{"compound": "Sc2GeSiO7", "space_group": "Cm, no. 8", "system": "(001) plane strained biaxially by +1.6%, remaining dimensions unchanged", "method": "GGA-PBEsol", "average electron effective mass [m0]": 2.19}